Calculated properties

[GGA-PBE] CsCl-type YTl (space group Pm-3m), (110) surface: surface formation energy = 0.76 J/m²
[r²SCAN+rVV10, against HSE06's band edges] Cd2PdF6 (space group Cmce), H_i center: donor level of interstitial hydrogen below the conduction-band minimum = 0.65 eV, acceptor ionisation energy (EA − EV) = 2.90 eV, distance of the deepest charge transition level from the closer band edge = 0.65 eV
[r²SCAN+D4] HfO(TeO3) (space group P2_1/c): mean atomic volume = 12.8 Å³ per atom
[PET-OMat, on slabs that it relaxed and DFT didn't] Gd2Fe2I (space group P-6m2), face: (0 0 1): weighted surface energy of the Wulff shape (slabs relaxed by MLIP only) = 0.29 J/m², area fraction of the dominant facet family in the Wulff shape (slabs relaxed by MLIP only) = 52 %, Wulff shape flatness (slabs relaxed with an MLIP only) = 1.8, elongation of the equilibrium crystal shape from slabs relaxed only with a machine-learning interatomic potential = 1, Wulff particle sphericity Ψ (slabs relaxed by MLFF only) = 0.84, percentage of {001} faces in the equilibrium morphology by area, from slabs optimized solely with a machine-learning force field = 48 %
[r²SCAN+rVV10] BaLaYMgPo5 (space group Cmc2_1): mean atomic volume = 36.2 Å³ per atom
[VASP (PBEsol with hybrid band edges)] solid solution of 10 mol% GaP in GaAs, Hg-doped at a level of 10^18.3 cm⁻³, after growth at 800 °C with anion share 0.9: common logarithm of the solubility per cubic centimeter = 18.37, thermodynamic supersaturation = -0.0302 eV
[RPBE] Hf2CN (space group P4/mmm), (110) surface: hydrogen adsorption energy calculated with the RPBE functional = 0.27 eV, nitrogen adsorption energy calculated with the RPBE functional = 0.28 eV, difference in energy of adsorption (H minus N) at the GGA-RPBE level = -0.01 eV
[r²SCAN+rVV10] SrCoN (space group Cmcm): mass density = 5.02 g/cc, signed distance to the hull of all other phases (positive above) = 18 meV atom⁻¹, cohesive energy per atom = 4.51 eV atom⁻¹